{"formula": "15R-SiC", "sg": "R3m", "xc": "GGA-PBEsol", "remark": "without LO-TO splitting", "highest optical phonon frequency at Γ [cm^-1]": 923, "experimental value": "highest zone-centre phonon = 965 cm⁻¹ (15R, Raman)"}